When VMo2Rh9 (space group P4/mmm, #123) is calculated with r²SCAN, the per-atom electron population of the occupied V(3d) states is 3.7, the normalized first moment of the occupied V 3d projected density of states about EF is -2.55 eV, the per-atom electron population of the occupied Mo(4d) states is 5.0, the normalized first moment of the occupied Mo 4d projected density of states about EF is -3.54 eV, the per-atom electron population of the occupied Rh(4d) states is 8.2 and the normalized first moment of the occupied Rh 4d projected density of states about EF is -3.37 eV.

When Ti2FeRh2CuAl2 (space group P-4m2, #115) is calculated with r²SCAN, the Ti-3d N(EF) per eV per Ti atom is 0.57, the Fe-3d N(EF) per eV per Fe atom is 0.73, the Rh-4d N(EF) per eV per Rh atom is 0.39, the Cu-3d N(EF) per eV per Cu atom is 0.16 and the Al-3p N(EF) per eV per Al atom is 0.30.